DFT results

## a-InGaZnO4, O atom (bonded to 1 In, 1 Ga and 1 Zn at 1.85 to 2.13 Å), quenched structure 1, no defects
LAK on r2SCAN geometries results
remark: such values missed their lab check; a learned potential made the glass
¹⁷O NMR quadrupolar coupling parameter C_Q: 5.18 MHz